{"formula": "TiSn2", "sg": "I4/mmm", "xc": "PBEsol+DMFT", "maximum dynamically screened moment of a d shell in the paramagnetic state [μ_B]": 0.340, "largest instantaneous d-electron local moment [μ_B]": 1.717, "quasiparticle mass enhancement": 1.231}
{"formula": "Cu2CdZrS2Se2", "sg": "Fmm2", "xc": "HISS", "calculated band gap [eV]": 2.41}
{"formula": "rhombohedral Zn3Al5", "sg": "No. 166", "xc": "MACE-MPA-0 (machine-learned potential)", "remark": "without LO-TO splitting", "top zone-centre optical mode [cm-1]": 285}
{"formula": "CdSiN2", "sg": "I-42d", "case": "at 20 GPa", "xc": "hybrid DFT (HSE06)", "calculated minimum vertical band gap [eV]": 4.121}
{"formula": "orthorhombic ordered MgS0.2Se0.8", "sg": "No. 71", "xc": "hybrid DFT (HSE06)", "calculated minimum vertical band gap [eV]": 2.696}
{"formula": "monoclinic AlB5Sb5As", "sg": "No. 6", "xc": "DFT-PBEsol", "K0 [GPa]": 96}
{"formula": "monoclinic Sr2ScSbO6", "sg": "No. 12", "xc": "DFT (r2SCAN)", "mean high-frequency relative permittivity": 3.896, "n_avg (long-wavelength limit, mean over directions)": 1.974}
{"formula": "AlB3N4", "sg": "P-43m", "case": "-1.5% uniaxial strain along [110]", "xc": "DFT-PBEsol", "volume [A^3/atom]": 6.9}
{"formula": "GaBAs2", "sg": "P3m1", "case": "+1.2% biaxial strain in the (0001) plane", "xc": "DFT (r2SCAN)", "energy relative to the unstrained structure [meV atom⁻¹]": 3.527, "mean in-plane stress σ∥ (positive = tensile) [GPa]": 2.551}
{"formula": "cubic Ra2TlTaO6", "sg": "No. 225", "xc": "hybrid DFT (HSE06)", "remark": "without LO-TO splitting", "top zone-centre optical mode [cm-1]": 791}
{"formula": "monoclinic Ba3LaO4", "sg": "No. 12", "xc": "SOGGA", "volume [A^3/atom]": 19.1}
{"formula": "rhombohedral ordered GaAs0.8Sb0.2", "sg": "No. 160", "case": "external pressure of 6 GPa", "xc": "hybrid DFT (HSE06)", "calculated band gap [eV]": 0.84}
{"formula": "Sc2InYN4", "sg": "C2/m", "xc": "DFT-PBEsol", "me* [m₀]": 0.43}
{"formula": "CdZn3Se2STe", "sg": "Cm", "xc": "hybrid DFT (HSE06)", "volume [A^3/atom]": 25.1}
{"formula": "tetragonal HfRu2P2", "sg": "No. 139", "xc": "MS-PBEl", "electronic density of states near the Fermi level (within about 0.2 eV) [states/eV per atom]": 0.325}
{"formula": "Ag5In", "sg": "R32", "xc": "DFT (r2SCAN)", "volume [A^3/atom]": 18.0}
{"formula": "hexagonal MgCuP", "sg": "No. 189", "xc": "DFT (r2SCAN)", "formation energy [eV/atom]": -0.50}
{"formula": "rhombohedral GeSb2S2Te2", "sg": "No. 160", "xc": "rMGGAC", "calculated minimum vertical band gap [eV]": 0.168}
{"formula": "alpha-tin(II) sulfide", "sg": "No. 62", "case": "under uniaxial strain of +2% in the [001] direction, other dimensions fixed", "xc": "DFT (LDA)", "calculated band gap [eV]": 1.04, "experimental value": "unstrained SnS (Pnma): band gap 1.09 eV (300 K, indirect)"}
{"formula": "trigonal TiMo2CN2", "sg": "No. 156", "xc": "PET-OMat-S (machine-learned potential)", "remark": "without LO-TO splitting", "top zone-centre optical mode [cm-1]": 700}
{"formula": "tetragonal CdAgPt2In2", "sg": "No. 115", "xc": "DFT (r2SCAN)", "remark": "doubtful: the k-mesh, or the interpolation on it, may be too coarse", "lattice parameter along the a axis [angstrom]": 4.459, "c lattice constant [angstrom]": 6.437}
{"formula": "VPtGe", "sg": "P21/m", "case": "+3% biaxial strain in the (100) plane", "xc": "rMS-RPBEl", "electronic density of states near the Fermi level (within about 0.2 eV) [states/eV per atom]": 0.565}
{"formula": "monoclinic Ca4PCl5", "sg": "No. 12", "xc": "DFT-PBEsol", "lowest zone-centre optic mode frequency (negative when imaginary) [cm-1]": 56.55, "mean high-frequency relative permittivity": 3.649, "n_avg (long-wavelength limit, mean over directions)": 1.910}
{"formula": "HfRhPdAg", "sg": "Pmmm", "xc": "DFT (LDA)", "electronic density of states near the Fermi level (within about 0.2 eV) [states/eV per atom]": 0.190, "average Fermi velocity [10⁵ m/s]": 3.751}